DFT results

trigonal IrPbKH₆ (P3m1, No. 156) by hybrid DFT (HSE06) → computed smallest direct gap 3.144 eV
Ca2VO3 (Immm) by vdW-DF-cx → largest spin moment on one atom 2.485 μB
Ca2RhPdGa (Imm2) by DFT (r2SCAN) → density 5.712 g/cm³, mean distance to the nearest neighbour 2.711 Å, lattice constant a 4.111 Å, lattice constant b 8.803 Å, lattice constant c 5.771 Å, mean distance from the Pd site to its 10 nearest neighbours 2.918 Å
ScRhCu2 (I4/mmm) by PET-OMat-S (machine-learned potential) (remark: without LO-TO splitting) → highest zone-center phonon frequency 248 cm⁻¹
Sr2CaMgO4 (Cmmm) by rigid-ion Morse (force field) → bulk modulus 80 GPa
monoclinic Nb₂PbSrO₈ (C2/m, No. 12) by HSE12s → elastic Debye temperature 300.6 K
trigonal ZnVSrF₆ (P312, No. 149) by DFT-PBEsol → shear modulus (Hill average) 21.87 GPa, Young's modulus (Hill average) 59.55 GPa, elastic constant C11 103.6 GPa, elastic constant C12 66.54 GPa, elastic constant C13 59.57 GPa, elastic constant C33 78.37 GPa
hexagonal RbBC (P6₃/mmc, No. 194) by DFT-PBEsol (remark: without LO-TO splitting) → highest zone-center phonon frequency 788 cm⁻¹
tetragonal Al₃Rh₂Ti (P4/mmm, No. 123) by hybrid DFT (HSE06) → density of states within about 0.4 eV of the Fermi level 0.322 states/eV per atom
KNa2P (Pmmn) by rMS-RPBEl → volume 30 Å³ per atom
2H-BaNiO3 (P63/mmc), -1% uniaxial strain along [0001] by DFT-PBEsol → lowest optical phonon at the zone centre (negative if imaginary) 15.51 cm⁻¹
tetragonal CuPdHf₂ (P4/mmm, No. 123) by hybrid DFT (HSE06) → density of states within about 0.2 eV of the Fermi level 0.644 states/eV per atom, mean Fermi velocity 3.842 10⁵ m/s
trigonal CdCsSbCl₆ (P312, No. 149) by DFT-PBEsol → formation energy -1.3 eV per atom
rhombohedral GaIn₃AsP₃ (R3m, No. 160) by r²SCAN+rVV10 → volume 25 Å³ per atom
triclinic AlSc₃GaN₅ (P1, No. 1) by PET-MAD-S 1.6 (machine-learned potential) → transverse speed of sound in a polycrystal 3.843 km/s, elastic Debye temperature 547.0 K
trigonal Sn₂Ir₂Zn (P3̄m1, No. 164), in the MgIr₂Sn₂ lattice by DFT (r2SCAN) → resistivity from phonons at 300 K (in the basal plane) 22.07 μΩ cm, resistivity from phonons at 300 K (along c) 43.25 μΩ cm, electron-phonon coupling constant λ 0.682, electrons' mean free path at 300 K 5.595 nm